Computed values

1. Bi2RuTiO6 [R-3m], 6 GPa: DFT-r2SCAN ΔV/V0 -4.423 %
2. ZnZrF6 [P-31c], on the lattice of ZnTiF6: DFT-r2SCAN calculated Eg 6.3 eV
3. Y5ScNi2Zn4 [C2/m], under biaxial strain of +2% in the (001) plane: HSE12s calculated Eg 0.0 eV
4. LaAuPb [P6_3mc], +2.25% [1-100]/[0001] shear strain: DFT (LDA) calculated Eg 0.0 eV
5. CsMg2Zn2As3 [Pmmm]: SevenNet-l3i5 (machine-learned potential) E_f -0.5 eV per atom
6. Al2TaC2 [Immm], at 4.5 GPa: r²SCAN-L D(E) averaged from about 0.2 eV below to about 0.2 eV above EF 0.370 states/eV per atom
7. C4H5N3O2 [P1]: BLYP+D3 mh* (harmonic average over directions) 1.787 m0
8. MnAg5 [Cmmm]: HISS magnetic moment 0.8 Bohr magnetons per atom
9. Hf5Mo2 [I4/mmm]: SevenNet-l3i5 (machine-learned potential) lowest optical phonon frequency at Γ (imaginary shown as negative) 38.68 cm-1
10. PdAl2 [Fm-3m]: DFT-HSE06 D(E) averaged from about 0.2 eV below to about 0.2 eV above EF 0.328 states/eV per atom, mean magnitude of the group velocity on the Fermi surface 12.46 10⁵ m/s
11. SiC2O4 [C2/c]: r²SCAN+rVV10 mean distance between the silicon site and the 4 closest atoms 1.966 Å
12. CoNi2 [Cmcm]: MACE-MPA-0 (machine-learned potential) E_f 0.0 eV per atom